Within rev-vdW-DF2//r2SCAN+rVV10, the etch step (*Si)GeI3 + I2(g) → *SiI + GeI4(g) (I2 breaking the last Ge-Si back bond) on Si(111) with one H on each top Si atom (lateral cell area of 1.15 nm²) (remark: not checked against measurements; crowded by its periodic images) is found to have an E_ads of the reactant prior to reaction (more negative = stronger binding) of -0.58 eV.